First-principles data

Formula  Space group  Functional  Average volume per atom [Å³/atom]
W<sub>3</sub>Mo<sub>3</sub>SrS<sub>8</sub>  P1, #1  MACE-MPA-0 (machine-learned potential)  19.2